DFT results

formula & space group & case & functional & DOS within ~0.4 eV of EF [states/eV per atom] \\
\hline
ZrTiN2 & R-3m & neutral Zr vacancy, 32-atom cell & DFT (PBEsol) & 0.322 \\